Computed values

Hg2Te in Cmcm, compare: mixture by BEEF-vdW against the same mixture relaxed again (remark: relaxed again to a b axis 22% longer than its try's) → energy in BEEF-vdW above the mixture of its competing phases 116 meV per atom
orthorhombic YPdRuO5 in #58 by r2SCAN → magnetic moment 0.0 μB per atom